First-principles data

Nb2CN [P4/mmm], +0.5% biaxial strain in the (001) plane | r²SCAN | lattice strain perpendicular to the (001) planes -0.257 %